DFT results

r²SCAN + Boltzmann transport with a constant mean free path run on L21 InPt2Sc, r2SCAN structure (remark: this method missed its lab check; the lattice has imaginary phonons at 295 K in one or more functionals; the bands' parts of the mean Hall coefficient nearly cancel, so unequal scattering could change even its sign) finished: ordinary weak-field Hall coefficient at 295 K (negative if electron-like) = 0.386 ×10⁻¹⁰ m³/C
DFT-r2SCAN run on amorphous oxide with a metal composition of In:Ga:Zn = 10:1:1, In atom (bonded to 6 O; 3.39 Å from the defect) at interstitial H (charge +1; as a hydroxyl; nearest metals In at 2.5 Å, In at 2.6 Å, Zn at 2.8 Å, In at 3.1 Å and Ga at 3.3 Å) (remark: such values missed their lab check, which had only other elements; a learned potential made the glass) finished: quadrupole coupling C_Q of ¹¹⁵In = 183 MHz, field-gradient asymmetry η = 0.73
transition-state theory on optB88-vdW//r²SCAN+rVV10 run on hydroxylated (-111) surface of monoclinic HfO2 with terminal and bridging OH coverages of 2.3 and 2.3 nm⁻², respectively, reaction Hf(NMe2)4 → HfC6H18N3* + C2H6N(H)* (in which the surface's O-H bond parts, with what it took from the surface in brackets; Hf(NMe2)4 = tetrakis(dimethylamido)hafnium), 1.31 nm² cell, gas at 10 Pa (remark: r2SCAN+rVV10 missed its lab check on sticking probabilities; with estimated vibrations) finished: log10 of the rate constant of the reaction from the adsorbed state in s⁻¹ (250 °C) = 3.4
ωB97M-V//ωB97X-D3(BJ) run on gaseous MoOCl(OH), name: chloro(hydroxo)oxomolybdenum finished: ground-state spin multiplicity = 3
optB88-vdW//rev-vdW-DF2 run on CHCHCHCHC(ads) on Rh(111) (remark: the same calculation in rev-vdW-DF2 missed its lab check) finished: formation energy (against CH4(g) and H2(g)) = 4.39 eV
r²SCAN+rVV10 run on adsorbed Cl2 on an isolated S-deficient MoS2 monolayer, one out of every 16 upper-face S atoms being absent, coverage 0.72 per nm², intact (remark: not checked against measurements; at best metastable, as a reacted form is lower in r2SCAN+rVV10) finished: adsorption energy (negative if bound) = -0.26 eV
r²SCAN+rVV10//rev-vdW-DF2 run on reaction RuCp2* → Ru(cyclo[CCHCHCHCH])(Cp)* + H* on Ru(0001) precovered with 1.9 (Cp) per nm², 1.59 nm² cell (remark: the same calculation in rev-vdW-DF2 missed its lab check on clean surfaces' barriers; the top lies below the separated reactants or products) finished: activation barrier from the adsorbed reactant = -0.06 eV
harmonic transition-state theory on r²SCAN+rVV10//rev-vdW-DF2 run on SiICH2CHCH2(a) → SiCH2CHCH2(a) + I(a) on the Si-terminated (111) face of NiSi2 (remark: the same calculation in rev-vdW-DF2 missed its lab check on barriers) finished: log10 of the forward rate constant in s⁻¹ (200 °C) = 9.9, log10 of the forward rate constant in s⁻¹ (300 °C) = 10.3, log10 of the forward rate constant in s⁻¹ (400 °C) = 10.6, log10 of the backward rate constant in s⁻¹ (300 °C, per site at unit coverages) = 9.9